DFT results

formula  space group  system  method  remark  result
Pt(111)/wz-Al0.67Sc0.33N(0001)/Pt(111) heterostructure under short-circuit conditions  -  8 cation planes thick, ordered alloy with zigzag chains of the rarer cation, fcc Pt strained to fit the film, abrupt single-domain model, with 1/3 N removed and 1/3 O added for each outermost cation at its top interface, polarized toward the top interface, planes counted from the interface that the polarization points away from  r2SCAN+rVV10  not checked against measurements  layer-resolved density of states at EF for cation layer 7 0.0028 per eV per cation; layer-resolved density of states at EF for cation layer 8 0.022 per eV per cation
beta-Si3N4  P63/m  C on Si's site next to a vacancy of N, charge +3, on the N site with 3 Si at 1.73 Å  r²SCAN  such values missed their lab check; the frozen core may make Si's shifts 10 to 20% too large  initial-state Si 2p core-level binding energy shift relative to the pristine crystal for an atom 2.8 Å from the defect center 1.73 eV; initial-state Si 2p core-level binding energy shift relative to the pristine crystal for an atom 2.9 Å from the defect center 1.73 eV; Si 2p BE(defective) − BE(pristine), initial state only, 2-atom mean for the lower-valued of 2 kinds of site at 3.2 Å from the defect centre 1.52 eV; Si 2p BE(defective) − BE(pristine), initial state only, 2-atom mean for the higher-valued of 2 kinds of site at 3.2 Å from the defect centre 2.13 eV; Si 2p ΔBE (initial state, defective minus perfect crystal, 2-atom average at 3.4 Å from the defect center) 1.43 eV
amorphous In-Ga-Zn-O (In:Ga:Zn = 2:1:1)  -  O atom (bonded to 3 Ga and 1 Zn; to 2 Ga and 1 Zn without the defect; 2.69 Å from the defect) at an O vacancy holding two H (charge +2; as one H on metal and a hydroxyl; the missing O was bonded to 1 In, 1 Ga and 2 Zn; nearest metals In at 1.8 Å, Zn at 2.0 Å, Zn at 2.2 Å, Ga at 2.4 Å and Zn at 3.6 Å)  r²SCAN  not checked against measurements; a learned potential made the glass; without the cell's charged background, about 0.2 eV higher per unit of positive charge; with the core hole its sign may differ  initial-state O 1s binding energy relative to the average for oxygen in the defect-free film 0.32 eV; O 1s binding energy shift in the initial-state approximation, relative to the same atom without the defect -0.26 eV
amorphous In-Ga oxide (In:Ga = 2:1)  -  In atom (neighbours O at 2.12, 2.18, 2.23, 2.24 and 2.32 Å; nearest metal Ga at 3.39 Å; 2.28 Å from the defect) at an O vacancy (charge +1; the missing O was bonded to 1 In and 2 Ga; nearest metals Ga at 1.8 Å, Ga at 2.1 Å, In at 2.3 Å, In at 3.1 Å and In at 3.5 Å)  r²SCAN  a learned potential made the glass; it may ionize in a larger cell; this form is never the stable one in HSE06  integrated s spin density within the atom's PAW sphere 0.029 electrons; spin-up minus spin-down p occupancy of the atom's PAW sphere 0.014 electrons; local d spin magnetization in the PAW sphere 0.005 electrons
TiO2 (rutile)  -  epitaxial (001) film, 50% of the misfit to MoO2 accommodated elastically, space group I-4, undistorted rutile axes with a ≤ b  r2SCAN+rVV10  this method missed its lab check; r2SCAN+rVV10 missed a lab check of how strain shifts anatase's soft mode; undoped rutile TiO2 comes out much too soft  ω_soft (E ∥ a) 113 cm⁻¹; b-axis soft-mode frequency 113 cm⁻¹; polar soft-mode frequency ωSM along c 142 cm⁻¹; a-axis soft-mode contribution normalized to the a-axis ionic dielectric constant 0.50; soft-mode fraction of the ionic dielectric tensor component ε_ion,bb 0.50; c-axis soft-mode contribution normalized to the c-axis ionic dielectric constant 0.93
the reaction SiCl3OH* → SiCl2OH* + Cl* on Si-terminated tetragonal MoSi2(112)  -  -  harmonic transition-state theory on RPBE//rev-vdW-DF2  -  log10 of the reverse reaction rate per site in s⁻¹ at unit coverages and 300 °C -3.3; log10 of the fraction of gas-phase collisions with the surface that lead to reaction at 300 °C -15.0
amorphous Ga-Zn oxide (Ga:Zn = 1:5)  -  Zn atom (neighbours O at 1.87, 1.92, 2.16 and 2.20 Å; nearest metal Zn at 2.84 Å; 4.93 Å from the defect) at an O vacancy (charge +1; the missing O was bonded to 4 Zn; nearest metals Zn at 1.6 Å, Zn at 2.1 Å, Zn at 2.7 Å, Zn at 2.7 Å and Ga at 3.2 Å)  HSE06 on r2SCAN geometries  not checked against measurements; a learned potential made the glass; the isotropic part lacks core polarization; this form is never the stable one in HSE06  isotropic ⁶⁷Zn hyperfine coupling constant 7.5 MHz; ⁶⁷Zn HFC tensor principal value of least magnitude 6.7 MHz; zinc-67 principal hyperfine parameter A of intermediate magnitude 7.2 MHz; principal ⁶⁷Zn hyperfine coupling constant of largest magnitude 8.5 MHz
Si2N2O on a Si(001) substrate  -  Si dangling bond (backed by three Si, a centre of the Pb family) near the interface, 0.8 Å into the Si from interface 1, total charge +1, reaction: Si-H + H on an anion → bare Si + H2  r2SCAN + transition-state theory with a kT/h prefactor  one path at one site in one model; the same calculation in HSE06 missed its lab check  log10 of the zero-point-energy-corrected forward reaction frequency in Hz (s⁻¹) at 125 °C 9.0; log10 of the zero-point-energy-corrected forward reaction frequency in Hz (s⁻¹) at 400 °C 10.8; log10 k_−1 (k_−1 in s⁻¹, reverse step, ZPE-corrected) at 125 °C 8.4; log10 k_−1 (k_−1 in s⁻¹, reverse step, ZPE-corrected) at 400 °C 10.5
gas-phase reaction e + ScBr → Br⁺ + Sc + 2e  -  -  r2SCAN-D4//ωB97X-D3(BJ)  not checked against measurements; includes a large, rough spin-orbit shift; a ground state's spin is unsure  thermochemical onset at 0 K 16.19 eV
amorphous InGaZnO4 with a low mass density of 5.24 g cm⁻³  -  Zn atom (neighbours O at 1.91, 1.93 and 2.08 Å; H at 1.61 Å; nearest metal Zn at 2.83 Å; 1.61 Å from the defect) at interstitial H (charge -1; as H on metal; nearest metals Zn at 1.6 Å, Zn at 1.7 Å, Ga at 3.0 Å, In at 3.1 Å and Zn at 3.1 Å)  r2SCAN ΔSCF  not checked against measurements; a learned potential made the glass; usually not the lowest form at this charge; includes a lasting rearrangement of the glass; without the cell's charged background, about 0.2 eV higher per unit of positive charge  zinc 2p core-level binding energy minus its mean value in the film without defects -0.39 eV
gas-phase reaction TaF(OH)4 → Ta(OH)4 + F  -  -  a collision-limit estimate on ωB97M-V//PBE0-D3(BJ)  not checked against measurements  log10 of the upper-bound first-order rate constant (s⁻¹) in the high-pressure limit at 200 °C -47.5; log10 of the upper-bound first-order rate constant (s⁻¹) in the high-pressure limit at 300 °C -36.0; log10 of the upper-bound first-order rate constant (s⁻¹) in the high-pressure limit at 400 °C -28.0
non-crystalline SiO2 with 4.1 F atoms per square nanometre  -  ligand transfer F* + AlCl(CH3)2 → Cl* + AlF(CH3)2, which hands Cl to a top Si atom (originally bonded to 3 O and 1 F), in-plane supercell area: 1.45 nm2  transition-state theory on HSE06-D3(BJ)//r2SCAN+rVV10  r2SCAN+rVV10 missed its lab check on barriers; a higher saddle may lie on the way; one patch of a glass that a learned potential made; the products lie above the transition state  log10 of the pseudo-first-order rate constant in s⁻¹ per free site, from the gas at 1 Torr and 150 °C -3.9; log10 of the pseudo-first-order rate constant in s⁻¹ per free site, from the gas at 1 Torr and 250 °C -3.2; log10 of the pseudo-first-order rate constant in s⁻¹ per free site, from the gas at 1 Torr and 350 °C -2.6; log10 k (k in s⁻¹) at 150 °C, starting from the adsorbed state -1.0; log10 k (k in s⁻¹) at 250 °C, starting from the adsorbed state 1.4; log10 k (k in s⁻¹) at 350 °C, starting from the adsorbed state 3.1
clean TiN(100) surface  -  MoOF4 adsorbed, 1.16 nm² periodic slab model  RPBE//r2SCAN+rVV10  not checked against measurements  E_ads of the molecule (negative = bound) -2.81 eV
substrate-free ultrathin HfO2 film (polar orthorhombic Pmn21 parent phase, (110) orientation, 5 cation layers)  -  orientation given in the axes of a 3.4 × 5.1 × 3.8 Å cell, both faces clean  one-shot HSE06 on r2SCAN+rVV10 orbitals and geometries  not checked against measurements; the k-mesh can miss a band edge  bulk-referenced electron affinity (average of the two surfaces) 2.43 eV
4H-SiC(0001) with H on all other sites  -  reaction SiH2(g) → SiH2* (addition to dangling bonds; one Si atom bonds to the bare site) at a bare Si atom, adjacent Si-H group, surface supercell of 0.98 nm²  ωB97M-V//r2SCAN+rVV10 with a CCSD(T) cluster correction  not checked against measurements; a structure isn't fully relaxed  product energy referenced to the separated reactants -2.64 eV
the gas-phase oxidative addition MoBr4 + SiH4 → MoH(SiH3)Br4  -  -  ωB97M-V//ωB97X-D3(BJ)  this method missed its lab check on transition metals' reaction enthalpies; a species has a lower, rearranged form  enthalpy of reaction at 298 K 131.1 kJ mol⁻¹; ΔrG(100 °C, 1 bar) 182.2 kJ mol⁻¹; ΔrG(200 °C, 1 bar) 195.7 kJ mol⁻¹; ΔrG(300 °C, 1 bar) 208.8 kJ mol⁻¹; ΔrG(400 °C, 1 bar) 221.8 kJ mol⁻¹